Simulation summary

When SrPd<sub>2</sub>As<sub>2</sub> [I4/mmm] is calculated with LDA, the electronic density of states near the Fermi level (within about 0.2 eV) is 0.394 states/eV per atom.